First-principles data

Compound; Space group; Case; Method; Result; measured
rhombohedral As4Te3; R-3m; under uniaxial strain of -1.5% in the [0001] direction; r2SCAN+D3(BJ); average volume per atom 25.5 Å3/atom; -
trigonal CdHg7S6Se2; P3m1; -; HSE06; calculated direct band gap 0.168 eV; -
rhombohedral Hg2Mg5S4Se3; R3m; under biaxial strain of +4.5% in the (11-20) plane, other dimensions fixed; HSE06; "calculated direct band gap 0.977 eV; elastic strain energy 35.64 meV per atom; direction-averaged in-plane stress σ_ip (positive for tension) 4.677 GPa"; -
tetragonal Ag2Cu2Rh3; I4/mmm; -; PBEsol; magnetic moment per atom 0.04 Bohr magnetons per atom; -
rhombohedral Br6CaSi; R-3; -; PBEsol; formation energy per atom -1.24 eV/atom; -
trigonal Hg3Pb2S6Zn; P3m1; -; PET-OMat-S (machine-learned potential); formation energy per atom -0.28 eV/atom; -
In2Ga4AlSb7; R3m; +1.5% biaxial strain in the (11-20) plane; PBEsol; average volume per atom 31.0 Å3/atom; -
8H-SZn; -; input structure in space group P63mc; CAM-B3LYP; calculated energy band gap 6.05 eV; band gap = 3.83 eV (8H)